DFT results

the gas-phase ligand exchange Rh(hfac)(CO)2 + AlH(CH3)2 → RhH(CO)2 + Al(hfac)(CH3)2 (hfac: hexafluoroacetylacetonate) was studied in PW6B95-D3(BJ)//ωB97X-D3(BJ) (remark: not checked against measurements), where its transition-state enthalpy at 298 K (relative to the separated reactants, singlet path, step 1 of 2) equals -30.5 kJ/mol.

acidic Si–Ge hydrolysis (cluster: SiH(OH)$_2$-GeH$_3$, model for: SiGe, etchant: aq. H$_3$O⁺) (direct mechanism with no adduct intermediate, 3 additional explicit waters, etchant concentration 1 mol/L) was studied in LC-ωPBE-D3(BJ)/SMD//B3LYP-D4 (remark: this method missed its lab check; probably too high, as the hydronium must stay beside the bond), where its Gibbs energy of the reactant complex relative to the separated reactants (25 °C) equals 32.3 kJ/mol, its Gibbs energy of the first transition state relative to the separated reactants (Si-O forms, Si-Ge breaks and H transfer, 25 °C) equals 139.6 kJ/mol, its Gibbs energy of the intermediate relative to the separated reactants (with the bond broken and a new group on the center, 25 °C) equals 116.8 kJ/mol, its Gibbs energy of the second transition state relative to the separated reactants (2 H transfers, 25 °C) equals 111.8 kJ/mol and its Gibbs energy of the product complex relative to the separated reactants (25 °C) equals -46.2 kJ/mol.

a single V atom adsorbed on Ru(0001) with a monolayer of H in the fcc hollow sites was studied in r2SCAN+rVV10 (remark: this method missed its lab check on metal adatoms; one such structure, met by chance), where its adsorption energy from the free atom, once it has entered or rearranged the surface equals -3.870 eV.

Within GGA-PBEsol, an isolated Cr adatom on Pd(100) is found to have a distance to the nearest Pd atom (at its lowest site) of 2.41 Å, a height above the clean surface's outermost atom (at its lowest site) of 1.40 Å, a Bader charge (at its lowest site) of 0.80 e and a magnitude of its Hirshfeld spin moment (at its lowest site) of 3.20 μB.

an O vacancy with added H near the interface of amorphous Al2O3 on amorphous SiO2 (5.2 Å into the amorphous Al2O3 from interface 1) was studied in TASK (remark: one site in one model; includes a wider rearrangement of the stack; its depth differs with its charge; the same calculation in HSE06 missed its lab check), where its transition level above valence band of amorphous Al2O3 (+1/-1) equals 4.93 eV.

A surface Mg atom (bonded to 5 O, and to N of the adsorbate; 0.1 Å above the adsorbate-free surface's top heavy atom; one of 2 alike) beside intact adsorbed SiMe2(NMe2)2 on pristine MgO(100) (surface coverage 0.71 nm⁻²) was studied in r2SCAN ΔSCF on r2SCAN+rVV10 geometries (remark: its lab check passed, but had no case like this; its calibration, in a metal, may not carry over), where its core-level Mg 2p3/2 binding energy (from the vacuum level of the adsorbate-free surface, calibrated to one measured line) equals 53.63 eV.

a zero-bias junction of w-Ga$_{0.67}$Sc$_{0.33}$N(0001) with Rh-terminated RhAl(001) on both sides (8 cation layers thick, ordered alloy with zigzag minority-cation chains, CsCl-type RhAl strained to match the film, abrupt interfaces, single domain) was studied in LDA on r2SCAN+rVV10 geometries (remark: the same calculation in r2SCAN+rVV10 missed its lab check; includes any change in the interface's bonding), where its change in the electron barrier on polarization switching (pointing away from the electrode minus toward it) equals 0.46 eV.

Ti on Zr's site next to interstitial F in monoclinic ZrO2 in P21/c (charge -1, atom: Ti with 7 O at 1.86 to 2.56 Å, part of the defect) was studied in PBEsol ΔSCF on r2SCAN geometries (remark: such values missed their lab check, which had only other elements), where its core-level Ti 2p binding-energy shift (relative to Ti on Zr's site at charge 0) equals -0.27 eV.

Within r2SCAN on r2SCAN+rVV10 geometries, reacted SiH2Cl2 (split into ClH2Si (on As) and Cl (on Ga)) on pristine In$_{0.5}$Ga$_{0.5}$As(110) (surface coverage 0.69 nm⁻²) (remark: the alloy is an ordered stand-in; other products may be lower) is found to have a shift of the vacuum level by the adsorbate (relative to the adsorbate-free surface) of 0.14 eV.

Interstitial Na in MgZnO2 in Pmc21 (an ordered alloy, in the growth that favours it most, with chemical potentials relative to the elements of -0.66 eV for Na) was studied in r2SCAN with HSE06 band edges (remark: a lower state may be missing; the host itself is unstable; the chemical potentials are unsure; not checked against measurements), where its formation energy with Fermi level at valence band top (charge +1) equals -1.10 eV and its formation energy with Fermi level in mid gap equals 0.83 eV.

H interstitial in an amorphous In-Si mixed oxide (In:Si = 5:1 by moles of metal) (charge state -1, H bonded to two In atoms (1.81 and 2.27 Å), closest O 2.47 Å away from H) was studied in r²SCAN (remark: a learned potential made the glass; this method's wavenumbers just missed their lab check), where its highest harmonic wavenumber of H equals 1559 cm-1 and its Bader charge of H equals -0.44 e.

Within rev-vdW-DF2, an isolated Os adatom on clean β-Si$_3$N$_4$(0001) (remark: the same calculation in r2SCAN+rVV10 missed its lab check on barriers; the surface is metastable, as it has a lower form) is found to have a hopping diffusion barrier in the easiest direction of 2.916 eV.